DFT-PBEsol predicts that Bi4Se4ICl3 (Pm) (remark: doubtful: the cell and its end members may not have kept one structure) has an energy of mixing ΔE$_{mix}$ (reference states: BiSeI and BiSeCl, both in space group Pnma) of 7.786 meV per atom.
DFT (r2SCAN) gives Bi$_4$Se$_4$I$_3$Cl (Pm) (remark: doubtful: the cell and its end members may not have kept one structure) an energy of mixing ΔE$_{mix}$ (reference states: BiSeI and BiSeCl, both in space group Pnma) of 8.333 meV per atom.